Computed values

Crystal, System, Functional, Remark, Result
Si–N scission reaction between F⁻ and a water-solvated silicon nitride cluster (Si(OH)3-NHSiH3), "with 4 extra explicit water molecules and 1 M etchant, via an associative route", ωB97M-V/SMD//B3LYP-D4, this method missed its lab check, electronic energy change from the isolated reactants to intermediate 3 (adduct) -34.3 kJ/mol; electronic energy of the fourth transition structure (breaking of the Si–N bond) measured from the reactants at infinite separation -30.9 kJ/mol; Eel(product complex) − Eel(separated reactants) -71.2 kJ/mol
"water attack on the Si-O bond of Si(OH)3-OH, assisted by NH3, in aqueous solution", "with 3 extra explicit water molecules and 1 M etchant, via an associative route", ωB97M-V/SMD//B3LYP-D4, this method missed its lab check, electronic energy change from the isolated reactants to intermediate 3 (adduct) -16.3 kJ/mol; electronic energy of the fourth transition structure (breaking of the Si–O bond) measured from the reactants at infinite separation -2.7 kJ/mol; Eel(product complex) − Eel(separated reactants) -47.0 kJ/mol
aqueous Si-N bond scission in SiF3-NHSi(NH2)3 (a cluster representing silicon nitride) by HF in the presence of H3O⁺, "1 M pre-complexed etchant, +3 explicit H2O, associative route", ωB97M-V/SMD//B3LYP-D4, this method missed its lab check, "electronic energy change from the isolated reactants to intermediate 3 (adduct) -177.8 kJ/mol; TS4 electronic energy for the H-transfer step referenced to the reactants at infinite separation -168.0 kJ/mol; ΔE(INT4, adduct) vs. separated reactants -172.8 kJ/mol; electronic energy ΔE of transition state 5 (Si–N scission) with respect to the free reactants -157.4 kJ/mol; Eel(product complex) − Eel(separated reactants) -181.4 kJ/mol"
"reaction SiF3-OGa(OH)2(H2O) + OH⁻ (aqueous Si–O cleavage, Ga silicate cluster model)", "with 3 extra explicit water molecules and 1 M etchant, via an associative route", ωB97M-V/SMD//B3LYP-D4, "this method missed its lab check; includes the metal's uptake of water; the metal may hold too few waters; forms with a further bridge, which can be much lower, were left out", electronic energy change from the isolated reactants to intermediate 3 (adduct) -155.8 kJ/mol; Eel(product complex) − Eel(separated reactants) -161.1 kJ/mol
Si–Si bond rupture on H₂O attack in aqueous medium (silicon represented by the cluster SiF3–SiH(SiH3)2), "in neat water with 3 additional explicit waters, associative route", ωB97M-V/SMD//B3LYP-D4, this method missed its lab check, electronic energy change from the isolated reactants to intermediate 3 (adduct) -45.2 kJ/mol; electronic energy of the fourth transition state relative to the separated reactants (Si-Si breaks and 2 H transfers) 28.9 kJ/mol; Eel(product complex) − Eel(separated reactants) -133.3 kJ/mol